Formula & Space group & Case & Method & Remark & Result \\
\hline
amorphous In-Ga-Zn oxide (In:Ga:Zn = 1:1:2) & - & O atom (bonded to 1 In, 1 Ga and 1 Zn; 3.24 Å from the defect) at interstitial H (charge -1; as a hydroxyl; nearest metals Zn at 2.2 Å, In at 2.4 Å, Zn at 2.4 Å, Zn at 2.7 Å and Zn at 3.0 Å) & HSE06 on r²SCAN geometries & such values missed their lab check; a learned potential made the glass; it may ionize in a larger cell; metals trap two of the electrons, and in HSE06 such forms are almost never as stable as charge +1; the sign means little, as η is near 1 & C_Q (e²qQ/h) of ¹⁷O -4.58 MHz \\
a-SiO$_2$/a-InGaZnO$_4$ stack (model 2) & - & Zn atom (bonded to 2 O at 1.91 to 1.93 Å and 1 N at 1.92 Å; bonded to the added N; 1.0 Å into the amorphous InGaZnO4 from the interface) at an O vacancy with 2 N in place of 2 O beside it (charge 0; 2.6 Å into the amorphous InGaZnO4 from the interface) in a stack & HSE06 ΔSCF & atoms' shifts narrowly missed their lab check; one small model of the interface; includes a wider rearrangement of the stack; atoms move off their sites & Zn 2p CLS vs. the same atom with the defect absent -0.39 eV \\
polar o-phase (Pca21) ZrO$_2$ (001) film with 7 layers of metal ions and vacuum on both sides & - & polar axis: c, adsorbates: none, face labels: as-cut polarization & HSE06 on r²SCAN+rVV10 geometries & not checked against measurements; the film left that phase as it relaxed, and what it became depends on the search & vacuum-level shift on going from the negatively to the positively polarised face 0.01 eV \\
SiCl$_4$ on the Si-terminated CoSi$_2$(111) surface with a precoverage of 3.4 Cp per nm² & - & slab area 1.49 × 10⁻¹⁴ cm² per cell & r²SCAN+rVV10//rev-vdW-DF2 & the same calculation in rev-vdW-DF2 missed its lab check on clean surfaces; the search may have missed a lower arrangement of the layer; the clean surface's cell may differ in width & ΔE$_{ads}$ relative to the clean surface (positive = weaker adsorption) -0.04 eV \\
α-cristobalite SiO$_2$(101) with OSiMe3 and OH coverages of 2.4 and 2.4 nm⁻² & - & C atom (in a molecule with no bond to the surface; bonded to 3 H and O; C-O 1.39 Å; one of 3 alike) of intact adsorbed Hf(OMe)4, 0.61 nm⁻² coverage & r²SCAN+rVV10 & one of several forms of this termination & distance from C to its nearest bonded H neighbour 1.09 Å; largest bonded C–H distance 1.10 Å; z coordinate relative to the highest non-hydrogen atom of the slab without adsorbate 2.4 Å \\
amorphous InGaZnO4 with 6.9 OH per nm² & - & band of the antisymmetric deformation of CH3 bonded to Ga (2 modes per cell) at the reacting site after the step O-GaMe2* + H2O → O-GaMe(OH)* + CH4 (earlier: GaMe3 binds at O-H and loses Me as CH4), 1.2 nm² cell & PBEsol & not checked against measurements; one small patch, and a learned potential made the glass; the product may have lower forms & infrared intensity I$_⊥$ (per cell, field perpendicular to the surface plane) 0.2 km/mol \\
wurtzite aluminum nitride & P6$_3$mc, hexagonal & Zr replacing Al neighboring C replacing N (Zr$_{\mathrm{Al}}$–C$_{\mathrm{N}}$), ground-state structure at each charge state q & HSE06 & not checked against measurements & (1+/0) CTL above the VBM 1.12 eV; pressure coefficient of the (+1/0) transition level relative to the valence band maximum 2 meV/GPa; pressure derivative of the (+1/0) level depth below the conduction-band minimum 41 meV/GPa \\
rhombohedral barium titanate & - & Ir replacing Ti (Ir$_{\mathrm{Ti}}$) & r2SCAN & - & net atomic charge of Ir from Bader analysis, defect charge state -1 1.51 e \\
dimerized Si(100) (2×1) with a single H chemisorbed on every dimer atom & - & one impact of a neutral 25 eV Xe atom, incident along the surface normal, on a trajectory passing 1.92 Å from the Si atom 1.2 Å below the top and 0.14 Å from the Si atom 2.5 Å below the top, substrate at 0 K, at the moment of maximum force on the projectile & PBEsol on r²SCAN geometries & not checked against measurements; one trajectory, not a mean & potential energy V (zero for the slab at rest with the projectile far away) 7.17 eV \\
Ga7AlAs8 & F-43m & interstitial Mo, an ordered alloy & G0W0 from r²SCAN + r²SCAN relaxation energies & a lower state may be missing; spin-orbit coupling matters here, and is left out; less sure for a partly filled d or f shell; not converged with the cell's size; not checked against measurements & (1+/0) CTL above the VBM 0.82 eV \\
hydroxylated m-HfO$_2$($\bar{1}$11) with 2.3 terminal and 2.3 bridging OH groups per nm² & - & band of the Si-O stretch of O bonded to two Hf and Si (one mode per cell) at the reacting site after the step O-H* + SiMe3(NMe2) → O-SiMe3* + HNMe2, computational cell 1.3 nm² in area & r²SCAN+rVV10 & the product may have lower forms & bond length averaged over the stretching bonds 1.657 Å; bond-parallel Cartesian force constant k$_∥$ between the two bonded atoms 21.2 eV/Å²; contrib. of named motion to band 70 % \\
amorphous gallium zinc oxide with an atomic Ga:Zn ratio of 1:2 & - & O atom (bonded to 1 Ga and 3 Zn; 3.58 Å from the defect) at an O vacancy (charge +2; the missing O was bonded to 1 Ga and 3 Zn; nearest metals Ga at 2.1 Å, Zn at 2.4 Å, Zn at 2.4 Å, Zn at 2.6 Å and Zn at 3.3 Å) & r2SCAN & not checked against measurements; a learned potential made the glass; includes a lasting rearrangement of the glass; without the cell's charged background, about 0.2 eV higher per unit of positive charge; with the core hole its sign may differ & initial-state ΔBE(O 1s) vs. the O mean in the defect-free film 0.25 eV; ΔE$_B$(O 1s, initial state) with respect to the same site in the defect-free cell 0.06 eV \\
Hf & P63/mmc & Cr migration by the vacancy mechanism, on Hf's site, paired with a vacancy of Hf & r2SCAN & - & transition-state chromium magnetic moment 3.75 μB; defect relaxation volume in the saddle-point configuration -11.3 Å3; shortest Cr-Hf interatomic distance at the saddle point 2.64 Å \\
a-Si$_2$N$_2$O with 1.7 NH$_2$/nm², 3.4 OH/nm² and 3.4 NH/nm² & - & In atom (bonded to 3 C, and to O of the surface) of intact adsorbed InMe3, 0.85 nm⁻² coverage & r²SCAN+rVV10 & one small patch, and a learned potential made the glass; the surface is metastable, as it has a lower form & distance from In to its nearest bonded C neighbour 2.17 Å; largest bonded In–C distance 2.19 Å; interatomic distance of the In-O bond (adsorbate to substrate) 2.37 Å; z coordinate relative to the highest non-hydrogen atom of the slab without adsorbate 1.1 Å \\
amorphous indium zinc oxide with an atomic In:Zn ratio of 2:1 & - & Zn atom (neighbours O at 2.00, 2.03, 2.10 and 2.13 Å; H at 1.91 Å; nearest metal In at 2.97 Å; 1.91 Å from the defect) at interstitial H (charge -1; as H on metal; nearest metals Zn at 1.9 Å, In at 2.0 Å, Zn at 2.1 Å, Zn at 2.8 Å and In at 3.3 Å) & r2SCAN & not checked against measurements; a learned potential made the glass; usually not the lowest form at this charge; without the cell's charged background, about 0.2 eV higher per unit of positive charge; with the core hole its sign may differ & initial-state ΔBE(Zn 1s) vs. the Zn mean in the defect-free film 0.04 eV; ΔE$_B$(Zn 1s, initial state) with respect to the same site in the defect-free cell -0.21 eV \\
calcium-doped ZrO$_2$ in the polar Pca2_1 phase, Ca on 6.25% of cation sites with compensating V_O on 3.12% of O sites & - & ε = +2% (biaxial), (001) film, Zr$_{30}$Ca$_2$O$_{62}$ SQS supercell, uniform P reversal, oxygen moving across the cation planes via a Pbcm structure & PBEsol & the same calculation in r2SCAN+rVV10 missed its lab check; the polar phase is strongly distorted; real films switch at far lower fields & homogeneous-switching coercive field from the path's steepest slope, forward 15.3 MV/cm; E$_c$,int from the path's maximum slope, backward direction 17.2 MV/cm \\